DFT results

baddeleyite-type HfO2, vanadium substituting for hafnium, charge +2, spin 1/2, about C1 symmetry, nucleus: V with 6 O at 1.73 to 2.25 Å, part of the defect, 2.85 Å from the atom with the most spin | PBEsol on HSE06 geometries (remark: transition-metal guests' couplings missed their lab check; a lower, rearranged state exists) | A_iso(⁵¹V) -0.47 MHz | A_dip(⁵¹V) (A∥ = A_iso + 2A_dip) 1.06 MHz
argutite (GeO2), vanadium substituting for germanium, charge 0, spin 1/2, about D2h symmetry, nucleus: V with 6 O at 1.91 to 1.92 Å, part of the defect and with the most spin | r2SCAN on HSE06 geometries (remark: transition-metal guests' couplings missed their lab check; the orbital term is left out, and may be large) | A_iso(⁵¹V) -78.4 MHz | A_dip(⁵¹V) (A∥ = A_iso + 2A_dip) -98.8 MHz
4H-SiC, complex of vanadium substituting for silicon and a native carbon interstitial, 4H polytype, charge 0, spin 1/2, on the quasi-cubic site of Si, about Cs symmetry, nucleus: V with 5 C at 1.87 to 2.04 Å, part of the defect and with the most spin | HSE06 (remark: transition-metal guests' couplings missed their lab check; the orbital term is left out, and may be large) | A_iso(⁵¹V) -63.4 MHz | A_dip(⁵¹V) (A∥ = A_iso + 2A_dip) -61.8 MHz